compound & system & method & remark & minimum bond distance r_min(Si–C) [Å] & longest Si–C bond [Å] & Si–In(ads) bond length [Å] \\
\hline
4H-SiC slab with a bare (11-20) face & surface Si atom (bonded to 3 C, and to In of the adsorbate; level with the adsorbate-free surface's top heavy atom) beside reacted InMe3 (split into CH3In (on C and Si), CH3 (on Si) and CH3 (on C)), 0.93 nm⁻² coverage & r2SCAN+rVV10 & other products may be lower & 1.82 & 1.91 & 2.59 \\